compound, space group, functional, bulk modulus B [GPa]
orthorhombic Li3La3In8, Immm, r²SCAN+rVV10, 49
triclinic Ti7Mo(CO3)16, P-1, r²SCAN, 39